First-principles data

Pt3S2Se4 (C2/m), -1.6% biaxial strain in the (001) plane by PBE+D3(BJ) → atomic volume 19.0 A^3/atom
tetragonal ordered Ga<sub>0.125</sub>Al<sub>0.875</sub>N (P4/mmm, no. 123) by MACE-MPA-0 (machine-learned potential) → atomic volume 8.5 A^3/atom
trigonal Cd<sub>3</sub>Zn<sub>3</sub>S<sub>5</sub>Se (P3m1, no. 156), uniaxial strain ε = +1% along [11-20] by DFT (LDA) → atomic volume 22.0 A^3/atom
Ga2PSb (R3m), -3% biaxial strain in the (0001) plane by revTPSS → atomic volume 23.3 A^3/atom
monoclinic SnSSe (Cm, no. 8) by SevenNet-l3i5+D3(BJ) (machine-learned potential) → atomic volume 24.5 A^3/atom
tetragonal NaZn<sub>2</sub>Ge<sub>2</sub> (I4/mmm, no. 139), uniaxial strain ε = -1% along [001] by DFT (LDA) → atomic volume 17.8 A^3/atom
Cd3Hg4S4Se3 (R3m) by SevenNet-l3i5+D3(BJ) (machine-learned potential) → atomic volume 27.2 A^3/atom
Ga3Al2As3Sb2 (I-4m2), at 3 GPa by CHGNet 0.3.0+D3(BJ) (machine-learned potential) → atomic volume 23.7 A^3/atom
W7Mo (P-4m2) by DFT-r2SCAN → atomic volume 16.2 A^3/atom
Ni3Ge2 (P-6m2) by PET-OMat-S (machine-learned potential) → atomic volume 13.2 A^3/atom
orthorhombic ordered Ta<sub>0.5</sub>Nb<sub>0.5</sub>N (Pmm2, no. 25) by revPBE → atomic volume 11.1 A^3/atom
tetragonal IrAl<sub>2</sub> (P4/mmm, no. 123) by MACE-MPA-0 (machine-learned potential) → atomic volume 17.0 A^3/atom
trigonal ordered In<sub>0.75</sub>Ga<sub>0.25</sub>Se (P3m1, no. 156), -1% equibiaxial strain in (0001) by PBE+D3(BJ) → atomic volume 27.6 A^3/atom
Ga4PAs3 (Pmm2) by GFN1-xTB (tight binding) → atomic volume 23.6 A^3/atom
trigonal GaScO<sub>3</sub> (P3m1, no. 156) by PBE+D3(BJ) → atomic volume 11.9 A^3/atom
monoclinic HfNbV<sub>2</sub>O<sub>8</sub> (C2/m, no. 12), -1.2% equibiaxial strain in (100) by PET-OMat-S (machine-learned potential) → atomic volume 11.5 A^3/atom